1. amorphous Al2O3/BeGa interface: r²SCAN (remark: a learned potential made the glass; this method failed a lab check: effective work function on HfO₂) metal gate effective work function 3.76 eV
2. Ga3Ti on amorphous Al2O3: r²SCAN (remark: a learned potential made the glass; this method failed a lab check: effective work function on HfO₂) metal gate effective work function 4.10 eV
3. amorphous Al2O3/VZn interface: r²SCAN (remark: a learned potential made the glass; this method failed a lab check: effective work function on HfO₂) metal gate effective work function 3.86 eV
4. amorphous ZrO2/Nb3W interface: r²SCAN (remark: a learned potential made the glass; this method failed a lab check: effective work function on HfO₂) metal gate effective work function 3.94 eV